Calculated properties

Mn2PAs [Pmn21]
functional: HSE06 hybrid DFT
calculated band-gap energy: 0.00 eV

ZrTa2Ir2Ga2 [R-3m], (10-11) surface, 3.7 Å film
functional: DFT-LDA
calculated band-gap energy: 0.00 eV